First-principles data

## MnP-type PtSi(010) with a flat, clean surface, primitive surface cell
PBEsol with spin–orbit coupling + Boltzmann transport results
remark: the same calculation in r2SCAN missed its lab check on pure metals
1 - p (0 for a specular surface): 0.296
direction-averaged (ρ − ρ_bulk)·d per surface of a thick film: 8.21 μΩ cm nm
one surface's contribution to (ρ − ρ0)d in a thick film with current along [100]: 10.35 μΩ cm nm
one surface's contribution to (ρ − ρ0)d in a thick film with current along [001]: 6.04 μΩ cm nm
surface diffuseness 1 − p of the unrelaxed structure (0 = fully specular): 0.301
thickness-normalised excess resistivity Δρ·d for one surface of a thick film, 100% diffuse scattering: 27.76 μΩ cm nm

## fcc Rh(111) under a monolayer of hexagonal BN, slab cell with in-plane area A = 100 Å^2
LAK + Boltzmann transport results
remark: the same calculation in r2SCAN missed its lab check
1 - p (0 for a specular surface): 0.670
Δρ·d per surface, thick-film limit: 3.47 μΩ cm nm

## sulfur adsorption system on fcc iridium (100) with one adsorbed atom per cell, slab cell with in-plane area A = 118 Å^2
r²SCAN + Boltzmann transport results
remark: this method missed its lab check
1 - p (0 for a specular surface): 0.450
Δρ·d per surface, thick-film limit: 3.34 μΩ cm nm
diffuse-scattering cross-section of a single defect: 21.7 Å²
surface-defect resistivity increase times thickness, referred to the clean surface, per 1 nm⁻² of defects: 1.61 μΩ cm nm

## hcp-Ru(11-20) slab with one O atom adsorbed per supercell, slab cell with in-plane area A = 80 Å^2
r²SCAN + Boltzmann transport results
remark: this method missed its lab check
1 - p (0 for a specular surface): 0.724
direction-averaged (ρ − ρ_bulk)·d per surface of a thick film: 5.58 μΩ cm nm
one surface's contribution to (ρ − ρ0)d in a thick film with current along [0001]: 3.00 μΩ cm nm
one surface's contribution to (ρ − ρ0)d in a thick film with current along [1-100]: 8.15 μΩ cm nm
diffuse-scattering cross-section of a single defect: 7.7 Å²
surface-defect resistivity increase times thickness, referred to the clean surface, per 1 nm⁻² of defects: 0.59 μΩ cm nm

## bcc W(100) with 3.7 × 10¹⁴ atoms/cm² of randomly deposited Cl after a post-deposition anneal, averaged over 2 configurations, surface cell area 161 Å²
PBEsol with spin–orbit coupling + Boltzmann transport results
remark: the same calculation in r2SCAN missed its lab check; the bare face reconstructs in this cell
1 - p (0 for a specular surface): 0.621
Δρ·d per surface, thick-film limit: 12.54 μΩ cm nm

## Os2Al3-type Ru2Al3(110) with one adsorbed N atom per cell, 155 Å² surface cell
LAK + Boltzmann transport results
remark: the same calculation in r2SCAN missed its lab check on pure metals
1 - p (0 for a specular surface): 0.563
direction-averaged (ρ − ρ_bulk)·d per surface of a thick film: 28.86 μΩ cm nm
one surface's contribution to (ρ − ρ0)d in a thick film with current along [1-10]: 21.91 μΩ cm nm
one surface's contribution to (ρ − ρ0)d in a thick film with current along [001]: 35.86 μΩ cm nm
diffuse-scattering cross-section of a single defect: 24.1 Å²
surface-defect resistivity increase times thickness, referred to the clean surface, per 1 nm⁻² of defects: 12.38 μΩ cm nm

## C/RhSi(010), MnP-type substrate, one adsorbed C atom per cell, slab cell with in-plane area A = 142 Å^2
r²SCAN + Boltzmann transport results
remark: this method missed its lab check on pure metals
1 - p (0 for a specular surface): 0.881
direction-averaged (ρ − ρ_bulk)·d per surface of a thick film: 175.54 μΩ cm nm
one surface's contribution to (ρ − ρ0)d in a thick film with current along [100]: 298.71 μΩ cm nm
one surface's contribution to (ρ − ρ0)d in a thick film with current along [001]: 52.99 μΩ cm nm
diffuse-scattering cross-section of a single defect: 21.3 Å²
surface-defect resistivity increase times thickness, referred to the clean surface, per 1 nm⁻² of defects: 42.38 μΩ cm nm

## (110)-oriented CsCl-type RhAl surface with extra RhAl lattice sites filled at random to a coverage of 0.25 monolayer, averaged over 2 configurations, surface cell area 100 Å²
r²SCAN + Boltzmann transport results
remark: this method missed its lab check on pure metals; a wider cell would probably scatter more
1 - p (0 for a specular surface): 0.442
direction-averaged (ρ − ρ_bulk)·d per surface of a thick film: 12.50 μΩ cm nm
one surface's contribution to (ρ − ρ0)d in a thick film with current along [001]: 15.72 μΩ cm nm
one surface's contribution to (ρ − ρ0)d in a thick film with current along [1-10]: 9.29 μΩ cm nm

## C54 TiSi2(001) with one surface Ti vacancy per cell, 157 Å² surface cell, with a the shortest axis and c the longest
LAK + Boltzmann transport results
remark: the same calculation in r2SCAN missed its lab check on pure metals; the bare face reconstructs in this cell
1 - p (0 for a specular surface): 0.713
direction-averaged (ρ − ρ_bulk)·d per surface of a thick film: 11.67 μΩ cm nm
one surface's contribution to (ρ − ρ0)d in a thick film with current along [100]: 12.52 μΩ cm nm
one surface's contribution to (ρ − ρ0)d in a thick film with current along [010]: 10.81 μΩ cm nm
diffuse-scattering cross-section of a single defect: 70.2 Å²
surface-defect resistivity increase times thickness, referred to the clean surface, per 1 nm⁻² of defects: 11.48 μΩ cm nm

## L12 Al3Lu(111) under a thin melt-quenched Al2O3 layer, surface cell of 120 Å², layer of 50 atoms/nm², ensemble average over 2 samples
PBEsol + Boltzmann transport results
remark: the same calculation in r2SCAN missed its lab check on pure metals; a learned potential made the layer
1 - p (0 for a specular surface): 0.851
Δρ·d per surface, thick-film limit: 18.05 μΩ cm nm

## Ta/NiSi(010), MnP-type substrate, one adsorbed Ta atom per cell, slab cell with in-plane area A = 114 Å^2
r²SCAN + Boltzmann transport results
remark: this method missed its lab check on pure metals
1 - p (0 for a specular surface): 0.914
direction-averaged (ρ − ρ_bulk)·d per surface of a thick film: 19.82 μΩ cm nm
one surface's contribution to (ρ − ρ0)d in a thick film with current along [100]: 15.10 μΩ cm nm
one surface's contribution to (ρ − ρ0)d in a thick film with current along [001]: 24.53 μΩ cm nm
diffuse-scattering cross-section of a single defect: 59.3 Å²
surface-defect resistivity increase times thickness, referred to the clean surface, per 1 nm⁻² of defects: 12.85 μΩ cm nm

## bcc Mo(110) roughened by 0.25 monolayer of its own atoms on random lattice sites, averaged over 2 configurations, surface cell area 112 Å²
PBEsol + Boltzmann transport results
remark: the same calculation in r2SCAN missed its lab check
1 - p (0 for a specular surface): 0.744
direction-averaged (ρ − ρ_bulk)·d per surface of a thick film: 7.62 μΩ cm nm
one surface's contribution to (ρ − ρ0)d in a thick film with current along [001]: 8.80 μΩ cm nm
one surface's contribution to (ρ − ρ0)d in a thick film with current along [1-10]: 6.44 μΩ cm nm

## fluorite AuAl2(110) under a thin melt-quenched TiN layer, surface cell of 153 Å², layer of 44 atoms/nm², ensemble average over 2 samples
r²SCAN + Boltzmann transport results
remark: this method missed its lab check on pure metals; a learned potential made the layer; the bare face reconstructs in this cell; so thin a layer can crystallize, which makes the result depend on the cell
1 - p (0 for a specular surface): 0.923
direction-averaged (ρ − ρ_bulk)·d per surface of a thick film: 16.40 μΩ cm nm
one surface's contribution to (ρ − ρ0)d in a thick film with current along [1-10]: 16.71 μΩ cm nm
one surface's contribution to (ρ − ρ0)d in a thick film with current along [001]: 16.10 μΩ cm nm

## Si-terminated fluorite NiSi2(111) roughened by 0.25 monolayer of its own atoms on random lattice sites, mean of 2 samples, cut with its top layer 0.78 Å above the next (Ni) layer, 151 Å² surface cell
r²SCAN + Boltzmann transport results
remark: this method missed its lab check on pure metals
1 - p (0 for a specular surface): 0.692
Δρ·d per surface, thick-film limit: 20.97 μΩ cm nm

## D022 Al3Ti(112) with 8.2 O atoms per nm², deposited at random and annealed, averaged over 2 configurations, surface cell area 110 Å²
r²SCAN + Boltzmann transport results
remark: this method missed its lab check on pure metals
1 - p (0 for a specular surface): 0.945
direction-averaged (ρ − ρ_bulk)·d per surface of a thick film: 23.86 μΩ cm nm
one surface's contribution to (ρ − ρ0)d in a thick film with current along [11-1]: 29.40 μΩ cm nm
one surface's contribution to (ρ − ρ0)d in a thick film with current along [1-10]: 18.33 μΩ cm nm

## fcc Cu(110) with a Cl coverage of 3.7 atoms/nm², randomly deposited and annealed, averaged over 2 configurations, surface cell area 108 Å²
r²SCAN + Boltzmann transport results
remark: this method missed its lab check
1 - p (0 for a specular surface): 0.345
direction-averaged (ρ − ρ_bulk)·d per surface of a thick film: 4.54 μΩ cm nm
one surface's contribution to (ρ − ρ0)d in a thick film with current along [1-10]: 4.51 μΩ cm nm
one surface's contribution to (ρ − ρ0)d in a thick film with current along [001]: 4.57 μΩ cm nm